Compound; Case; Method; Remark; log10(kd/s⁻¹) for desorption at 200 °C; log10(kd/s⁻¹) for desorption at 300 °C; log10(kd/s⁻¹) for desorption at 400 °C
SiF₃N(CH₃)₂ adsorbed on the Si-terminated (101̄1) surface of hexagonal MoSi₂; -; detailed balance with unit sticking on rev-vdW-DF2; this method missed its lab check on binding energies; 12.1; 12.9; 13.4
Hacac adsorbed on Mo(111); Hacac: acetylacetone (enol); detailed balance with unit sticking on RPBE//rev-vdW-DF2; the same calculation in rev-vdW-DF2 missed its lab check on binding energies; 11.1; 12.5; 13.5
Hhfac adsorbed on Rh(111); Hhfac: hexafluoroacetylacetone (enol); detailed balance with unit sticking on rev-vdW-DF2; this method missed its lab check on binding energies; -0.7; 2.8; 5.2
atomic F adsorbed on Ru(0001); -; detailed balance with unit sticking on r2SCAN+rVV10//rev-vdW-DF2; the same calculation in rev-vdW-DF2 missed its lab check on binding energies; -30.1; -22.4; -17.0